ωB97M-V/SMD//B3LYP-D4 with no outer waters gives [LaF2(OH)(H2O)5] in water (distorted square antiprismatic, singlet) a La–F Wiberg bond index of 0.53, a WBO(La–OH) of 0.32, a smallest WBI between La and a coordinated water molecule of 0.14 and a greatest La–Ow Wiberg index among the water ligands of 0.24.